{"compound": "bare GaN(10-10)", "system": "band of the rock of CH3 bonded to Si (the 3rd highest in wavenumber of 3 such; one mode per cell) at the reacting site after the step SiMe3(NMe2) → SiMe3* + NMe2*, 1.0 nm² cell", "method": "DFT-PBEsol", "remark": "the product may have lower forms", "harmonic wavenumber [cm-1]": 626}
{"compound": "(101) surface of α-cristobalite SiO2 with 4.9 Q³ silanols/nm²", "system": "band of the umbrella of CH3 bonded to Hf (one mode per cell) at the reacting site after the step O-H* + Hf(MeCp)2Me(OMe) → O-Hf(MeCp)2Me* + MeOH, cell area 1.6 nm²", "method": "r2SCAN+rVV10", "remark": "such values missed their lab check in r2SCAN+rVV10; the product may have lower forms", "harmonic wavenumber [cm-1]": 1145, "harmonic wavenumber with D in place of H [cm-1]": 886}